Calculated properties

| Crystal | Symmetry | Theory | net magnetic moment μ [Bohr magnetons per atom] |
|---|---|---|---|
| RbBSe3 | Cc | DFT (PBE) | 0.00 |